Simulation summary

Calculations on Ho4 O7 S3 Si2 (I41/amd, no. 141) with r2SCAN meta-GGA yield a m*_DOS (electrons) of 1.5 m_0, an effective density of states in the conduction band at room temperature of 4.6e+19 per cm³, a gap to the next-higher conduction band of 0.21 eV, an effective mass of a hole (m*h) of 2.3 m_0, an effective hole mass for density of states calculations of 1.7 m_0 and a 300 K effective density of valence-band states NV of 5.7e+19 per cm³.
Calculations on Al1 Pt3 Sr3 (Cmcm, no. 63) with r2SCAN meta-GGA yield a CIE 1976 lightness of 73, a CIELAB a* (+ red, − green) of 4, a CIE 1976 b* coordinate of 9 and a C* value in CIELAB color space of 10.
Calculations on Bi4FeAl7O18 (P2) with r2SCAN+U yield a C46 of 0.3 GPa.
With r2SCAN meta-GGA, we obtain for Mg1 Ni2 V1 (P4/mmm, no. 123) (remark: With all its spins parallel, the crystal lies 6.4 meV per spin above this order in r2SCAN, which is far less than in the model. So its spins don't follow the model, and none of these values can be relied on) a Néel temperature TN of 123 K, a magnetic transition temperature from mean-field theory (MFT) of 205 K, a TCW of -149 K, a width of the magnon spectrum of 214 meV, a maximum magnon velocity of 53 km s⁻¹ and a velocity of the slowest spin waves of 26 km s⁻¹.